gaseous MoO2Br, name: bromodioxomolybdenum
functional: G0W0@ωB97X-D3(BJ)//ωB97X-D3(BJ)
remark: not checked against measurements
IE of occupied level 13, numbered from the top with degenerate levels merged: 28.7 eV

α-cristobalite SiO2(101) with 4.9 single silanols per nm², reaction O-GaEt2* + O3 → O-GaEt(OOOEt)* (oxidant's insertion; following O-H* + GaEt3 → O-GaEt2* + C2H6; the grafted Ga is bonded to one O and one OH of the surface), 1.63 nm² cell
functional: RPBE//r²SCAN+rVV10
remark: not checked against measurements; a barrierless path may exist; a higher saddle may lie on the way; one determinant describes ozone poorly; the saddle covers only a later part of the step; the saddle covers only part of the step
ΔE‡_rev: 2.29 eV

AlRh (Pm-3m), magnesium substitutional on rhodium
functional: optB86b-vdW on r²SCAN geometries
remark: not checked against measurements
solution energy of Mg relative to bulk Mg and bulk Rh: 2.77 eV

gaseous Pt(CO)2(NCMe), name: (acetonitrile)dicarbonylplatinum
functional: CCSD(T)//ωB97X-D3(BJ)
remark: not checked against measurements
IP_vert: 8.91 eV
adiabatic ionization potential with rearrangement of the cation: 7.27 eV
EA (vertical): 0.14 eV
anion VDE (anion is a weakly bound complex of fragments): 1.31 eV

Al0.25Ga0.75N with Si3N4 films on its polar faces, Ga atom (bonded to 3 N at 1.87 to 2.10 Å and 1 Si at 2.47 Å; 1.8 Å from the defect's centre; 1.1 Å into the Al0.25Ga0.75N from the interface at the N face (000-1) of Al0.25Ga0.75N) at an N vacancy (charge -1; 0.8 Å into the Al0.25Ga0.75N from the interface at the N face (000-1) of Al0.25Ga0.75N) in a stack
functional: PBEsol ΔSCF on HSE06 geometries
remark: atoms' shifts narrowly missed their lab check; one small model of the interface
Ga 2p XPS peak shift towards higher binding energy from the mean peak position inside defect-free Al0.25Ga0.75N: -0.80 eV
gallium 2p chemical shift excluding final-state screening, referred to the average photoemission line inside the Al0.25Ga0.75N without the defect: -0.45 eV
Ga 2p final-state shift vs. the average peak position in the interior of the pristine Al0.25Ga0.75N: -0.35 eV

hydroxylated rutile SnO2(110), with 4.7 terminal OH and 4.7 bridging OH per nm², O atom (in C2H3O2; bonded to C, and to Sn of the surface) of the adsorbed product of the step OH* + AcOH → OAc* + H2O, coverage 0.78 per nm²
functional: r²SCAN ΔSCF on r²SCAN+rVV10 geometries
remark: not checked against measurements; the product may have lower forms
O 1s core-level shift (CLS) from the line of O bound to C in gas-phase AcOH: -1.00 eV
initial-state term of ΔE_B(O 1s) relative to O attached to C in AcOH gas: 0.92 eV
final-state component ΔE_final of the O 1s shift from O bonded to C in AcOH gas: -1.92 eV

reaction AlH(CH3)2* → AlH(CH3)* + CH3* on Al/Sc-terminated Al3Sc(111) precovered with 8.6 Cl per nm², periodic surface cell of 1.16 square nanometres
functional: harmonic transition-state theory on optB88-vdW//rev-vdW-DF2
remark: the same calculation in rev-vdW-DF2 missed its lab check on clean surfaces' barriers; any barrier to entering the layer is left out
log10 of the reactive sticking probability at 300 °C, assuming no blocking by the layer: -5.8

a bilayer of H-WSTe (S-W-Te from the bottom) on H-WSTe (Te-W-S from the bottom) with its upper layer shifted 5/12 of the cell's long diagonal from AbA AbA stacking, sites lettered from the bottom, anions in capitals, AbA BcB is at 1/3
functional: r²SCAN+rVV10
remark: not checked against measurements
ΔE_tot w.r.t. AbA BcB stacking: 9.87 meV per unit cell
interlayer distance between facing atomic planes: 3.089 Å
electrostatic potential offset between vacuum plateaus (top minus bottom): -49.9 mV